DFT results

Hf1 N4 Th1 Zr2 (space group R3m, no. 160); r²SCAN; magnetic moment 0.00 μ_B/atom
As2 Ba2 Cd1 (space group Ibam, no. 72); r²SCAN; bulk elastic modulus 41 GPa